Simulation summary

Calculations on the reaction Ge-H* + MoO2Cl2 → Ge-MoO2Cl* + HCl on Si0.5Ge0.5(100)-(2×1), with one H on each dimer atom (1.22 nm² cell) with r²SCAN+rVV10 (remark: one random arrangement of the alloy) yield a H-Cl distance at the transition state (a bond that the reaction forms) of 1.53 Å, a Mo-Ge distance at the transition state (a bond that the reaction forms) of 2.75 Å, a Ge-H distance at the transition state (a bond that the reaction breaks) of 1.92 Å and a lower bound on the transition state's imaginary frequency of 426 cm-1.